DFT results

tetragonal NaLiGaH2 (space group I4mm), Zn replacing Ga (Zn(Ga)), on 1 of 5 sublattice sites by DFT-LDA → energy of substitution 0.45 eV
trigonal MgCdSSe (space group P3m1), Li replacing Cd (Li(Cd)), on 1 of 9 sublattice sites by DFT (PBEsol) → energy of substitution 0.44 eV
AuCu3Sn4 (space group C2/m), Li substituting for Au, 1 in 4 by r2SCAN meta-GGA (remark: doubtful: it includes the strain energy of another functional's geometry) → energy of substitution 0.20 eV
monoclinic AgAl (space group Pm), Ga replacing Al (Ga(Al)) (site 2 of 4), on 1 of 16 sublattice sites by MACE-MPA-0 (machine-learned potential) → energy of substitution 0.08 eV
trigonal ZrTa2C3 (space group P-3m1), vanadium replacing Zr, on 1 of 4 sublattice sites by DFT (PBEsol) → energy of substitution 1.72 eV
anatase-type zirconia, Hf replacing Zr (Hf(Zr)), on 1 of 18 sublattice sites by MACE-MPA-0 (machine-learned potential) → energy of substitution -0.67 eV
tetragonal perovskite strontium hafnate, Y replacing Sr (Y(Sr)), on 1 of 6 sublattice sites by PET-OMat-S (machine-learned potential) → energy of substitution 0.74 eV
rutile iridium oxide, Cr replacing Ir (Cr(Ir)), on 1 of 8 sublattice sites by DFT (PBEsol) → energy of substitution -3.30 eV
orthorhombic ordered Ge0.25Si0.75 (space group Amm2), Al replacing Ge (Al(Ge)), biaxial ε∥ = +0.75% on (11-20), doping level 1/8 by DFT-LDA (remark: doubtful: it includes the strain energy of another functional's geometry) → energy of substitution 0.58 eV
monoclinic Ta2VC3 (space group C2/m), Mo replacing Ta (Mo(Ta)), on 1 of 10 sublattice sites by DFT-LDA (remark: doubtful: it includes the strain energy of another functional's geometry) → energy of substitution 1.40 eV
beta-silicon nitride, Ge replacing Si (Ge(Si)), on 1 of 12 sublattice sites by PET-OMat-S+D3(BJ) (machine-learned potential) → energy of substitution 2.60 eV
triclinic MgZn5Te6 (space group P1), I replacing Te (I(Te)) (site 6 of 6), on 1 of 12 sublattice sites by WC (remark: doubtful: it includes the strain energy of another functional's geometry) → energy of substitution 0.94 eV
In2AlGaAs3Sb (space group Pm), Zn substituting for Al, 1 in 4 by DFT (PBEsol) → energy of substitution 0.49 eV
tetragonal ordered Sn0.1Si0.4Ge0.5 (space group I-4m2), B replacing Si (B(Si)) (site 1 of 2), on 1 of 12 sublattice sites by DFT (PBE) → energy of substitution 0.86 eV
W2SSeTe2 (space group P3m1), Cl substituting for Te (site 1 of 2), 1 in 8 by rev-vdW-DF2 → energy of substitution 0.04 eV
trigonal ordered MoSe0.25Te1.75 (space group P3m1), I replacing Te (I(Te)) (site 3 of 7), on 1 of 21 sublattice sites by r2SCAN meta-GGA (remark: doubtful: it includes the strain energy of another functional's geometry) → energy of substitution 1.03 eV